Computed values

- CdMgPbSe4Zn (No. 82), uniaxially strained by +2% along [110]: DFT (r2SCAN) lowest ω_opt(Γ) (< 0 if imaginary) 40.91 1/cm, ⟨ε_∞⟩ 6.306, n_avg (long-wavelength limit, mean over directions) 2.511
- CsKS (No. 216): TASK (remark: doubtful) reciprocal of the direction-averaged inverse hole effective mass 2.967 m₀
- TiZn2 (P-3m1), on the lattice of ScZn2: DFT (r2SCAN) density of states N(E) averaged over approximately E_F ± 0.2 eV 0.656 states/eV per atom, free-carrier plasma energy averaged over all directions 2.891 eV, bare in-plane plasma frequency ω_p,ab 2.999 eV, c-axis unscreened plasma energy 2.663 eV, bulk resistivity × MFP, directional mean 17.59 10⁻¹⁶ Ω m², (ρλ)_ab 16.27 10⁻¹⁶ Ω m²
- B2Y (No. 12), same cell size and shape as YC2: DFT (r2SCAN) density of states N(E) averaged over approximately E_F ± 0.2 eV 0.302 states/eV per atom, free-carrier plasma energy averaged over all directions 4.203 eV, bulk resistivity × MFP, directional mean 16.38 10⁻¹⁶ Ω m²
- AgAl2Zn (No. 123): DFT (r2SCAN) (remark: doubtful) average band velocity magnitude at E_F 11.23 10⁵ m/s
- CsN2P (No. 227): PET-MAD-S 1.6 (machine-learned potential) lowest ω_opt(Γ) (< 0 if imaginary) 160.9 1/cm
- Mo2Rh3Ag3 (Amm2): DFT-PBEsol V/N 15 A^3/atom
- O4SiTi (No. 65): evGW0@r2SCAN computed minimum vertical band gap 3.296 eV
- Cd2HgMgTe4 (No. 111): SG4 (remark: without LO-TO splitting) ω_max(Γ) 248 1/cm
- BrH3S (No. 160), uniaxially strained by +1.5% along [1-100]: rVV10 V/N 15 A^3/atom
- NaHClBr (Cm): r2SCAN+D3(BJ) lowest ω_opt(Γ) (< 0 if imaginary) 76.34 1/cm, ⟨ε_∞⟩ 2.493, n_avg (long-wavelength limit, mean over directions) 1.579
- Cu2LuO2ScTe2 (No. 99): MACE-MPA-0 (machine-learned potential) V/N 18 A^3/atom
- BaGa3Si (No. 107): DFT-PBEsol (ρλ)_ab 17.53 10⁻¹⁶ Ω m², ρ_0λ along c 87.02 10⁻¹⁶ Ω m², polycrystalline Poisson's ratio ν (Hill average) 0.218, longitudinal wave velocity of the polycrystalline aggregate 4.438 km s⁻¹, transverse acoustic velocity v_T in polycrystalline form 2.666 km s⁻¹, θ_D from the mean sound velocity 316.9 K
- CaCu2GeTe4 (No. 121), (100) biaxial strain, ε = -2.4%: GAM strain energy E_s 4.475 meV atom⁻¹, average in-plane stress (σ_xx + σ_yy)/2 (tensile > 0) -0.847 GPa
- GeO2 (No. 9): DFT (r2SCAN) average of the 4 shortest interatomic distances from the Ge site 1.742 Å
- O6Sb2SnSr (No. 146), uniaxially strained by +3% along [0001]: DFT (r2SCAN) (remark: doubtful) lowest ω_opt(Γ) (< 0 if imaginary) 54.31 1/cm, ⟨ε_∞⟩ 3.487, n_avg (long-wavelength limit, mean over directions) 1.867, optical birefringence (extraordinary minus ordinary) -0.034
- HgMg3Se2Te2 (No. 160): DFT (LDA) V/N 30 A^3/atom
- Mg2Y3Hf (P4/mmm): DFT (r2SCAN) (remark: without LO-TO splitting) ω_max(Γ) 227 1/cm
- CaO6Sb2Sn (No. 146): MACE-MPA-0 (machine-learned potential) lowest ω_opt(Γ) (< 0 if imaginary) 50.64 1/cm
- BrF3PdRbTl (No. 6), (001) biaxial strain, ε = -1%: evGW0@r2SCAN computed minimum vertical band gap 4.598 eV
- CoNi3Zr8 (No. 89): PET-OMat-S (machine-learned potential) isotropic shear modulus μ (Hill approximation) 20.83 GPa, Young's modulus (Voigt–Reuss–Hill average) 58.72 GPa, highest zone-center phonon frequency of the computed cell 205.1 1/cm, mixing energy relative to Zr2Co and Zr2Ni in the I4/mcm structure 1.819 meV atom⁻¹, polycrystalline Poisson's ratio ν (Hill average) 0.409, longitudinal wave velocity of the polycrystalline aggregate 4.331 km s⁻¹
- S2Se4V2Zr (No. 5): PBEsol+DMFT largest persistent d-electron local moment in the paramagnet 0.966 Bohr magnetons, instantaneous d-shell moment (maximum over sites) 1.984 Bohr magnetons, quasiparticle mass renormalization 1.854
- Al3GaNP3 (No. 25): DFT (r2SCAN) (remark: without LO-TO splitting) ω_max(Γ) 543 1/cm
- BaTa2Se6 (P-31m): DFT (LDA) (remark: without LO-TO splitting) ω_max(Γ) 234 1/cm
- As2SSe2 (Immm): DFT (r2SCAN) V/N 22 A^3/atom
- YCuNiP2 (I-4m2): HSE12s+SOC density of states N(E) averaged over approximately E_F ± 0.2 eV 0.204 states/eV per atom
- In2SSe2 (No. 12): PET-MAD-S 1.6 (machine-learned potential) lowest ω_opt(Γ) (< 0 if imaginary) 26.55 1/cm
- I2O2Pb2Sr (No. 12): HSE06+BSE binding energy E_b of the lowest-energy direct exciton 0.451 eV, photon energy of the first optically allowed exciton resonance 2.997 eV, refractive index at λ = 589 nm from the Bethe–Salpeter equation 2.504
- Ru2PtNi (Cmmm): DFT-PBEsol density of states N(E) averaged over approximately E_F ± 0.2 eV 1.473 states/eV per atom, average band velocity magnitude at E_F 3.588 10⁵ m/s, isotropic shear modulus μ (Hill approximation) 153.4 GPa, Young's modulus (Voigt–Reuss–Hill average) 393.4 GPa, free-carrier plasma energy averaged over all directions 7.535 eV, bulk resistivity × MFP, directional mean 4.187 10⁻¹⁶ Ω m²
- GeMo4Si3 (No. 12): PET-MAD-S 1.6 (machine-learned potential) bulk elastic modulus 191 GPa
- AlFe2Si (No. 123), (100) biaxial strain, ε = -2.4%: DFT-PBEsol V/N 10 A^3/atom
- La2Mn2O3Te2 (No. 139), same cell size and shape as La2Mn2O3Se2: PBEsol+DMFT largest persistent d-electron local moment in the paramagnet 4.722 Bohr magnetons, instantaneous d-shell moment (maximum over sites) 4.752 Bohr magnetons